Q: What does DFT (r2SCAN) give for Y4NiS3 in R-3m?
A: The crystallographic density D_x is 4.92 g/cm3, the energy relative to competing phases is 59 meV per atom, the atomization energy per atom is 5.50 eV per atom and the density of states at the Fermi level is 0.51 per eV per atom.

Task: estimate the DFT (r2SCAN) result for Ge2 O5 Sr1 in Cmce, No. 64.
Answer: crystallographic density D_x 5.68 g/cm3, energy relative to competing phases 19 meV per atom and atomization energy per atom 5.21 eV per atom

Q: What does r²SCAN+rVV10 give for Sr2OTe in P4/nmm?
A: The crystallographic density D_x is 4.94 g/cm3, the energy relative to competing phases is 1 meV per atom and the atomization energy per atom is 4.85 eV per atom.

Q: What does DFT (r2SCAN) give for In1 O4 W1 in C2/m, No. 12?
A: The crystallographic density D_x is 8.41 g/cm3 and the atomization energy per atom is 5.68 eV per atom.

Q: What does r²SCAN+U give for Cr1 O3 Rb2 in Cmcm, No. 63?
A: The crystallographic density D_x is 3.77 g/cm3 and the energy relative to competing phases is 51 meV per atom.

Task: estimate the DFT (r2SCAN) result for Mo2 Nb3 Ta2 in R3̄m, No. 166.
Answer: crystallographic density D_x 11.46 g/cm3, energy relative to competing phases 11 meV per atom, atomization energy per atom 6.74 eV per atom and density of states at the Fermi level 0.94 per eV per atom

Task: estimate the DFT (r2SCAN) result for Cr2 Cu1 Te4 in Fd3̄m, No. 227.
Answer: crystallographic density D_x 6.41 g/cm3, energy relative to competing phases -31 meV per atom, atomization energy per atom 3.25 eV per atom and density of states at the Fermi level 0.34 per eV per atom
In the lab, Cr2 Cu1 Te4 (Fd-3m) shows a density of 6.67 g/cm³ (spinel).

Task: estimate the r²SCAN+rVV10 result for Bi1 I1 O2 Pb1 in I4mm, No. 107.
Answer: crystallographic density D_x 8.61 g/cm3, energy relative to competing phases 15 meV per atom and atomization energy per atom 3.78 eV per atom

Q: What does DFT (r2SCAN) give for Si1 Sn1 Zr1 in C2/c, No. 15?
A: The crystallographic density D_x is 6.65 g/cm3, the energy relative to competing phases is 296 meV per atom, the atomization energy per atom is 4.90 eV per atom and the density of states at the Fermi level is 0.33 per eV per atom.

Q: What does r²SCAN+U give for Li3V2(HPO4)2(PO4)2 in P1?
A: The crystallographic density D_x is 3.04 g/cm3 and the energy relative to competing phases is 21 meV per atom.

Task: estimate the r²SCAN+rVV10 result for PbSnTe2 in R-3m.
Answer: crystallographic density D_x 7.28 g/cm3, energy relative to competing phases 5 meV per atom and atomization energy per atom 3.25 eV per atom

Q: What does r²SCAN+U give for O47 W17 in P2/m, No. 10?
A: The crystallographic density D_x is 7.42 g/cm3, the energy relative to competing phases is -10 meV per atom and the density of states at the Fermi level is 0.06 per eV per atom.